Computed values

crystal & space group & method & remark & mixing enthalpy with respect to Immm Sc2Se2Te and Immm Ga2Se2Te [meV/atom] \\
\hline
ScGa3Se4Te2 & #5 & PET-OMAD-S (machine-learned potential) & doubtful: the cell and its end members may not have kept one structure & 52.40 \\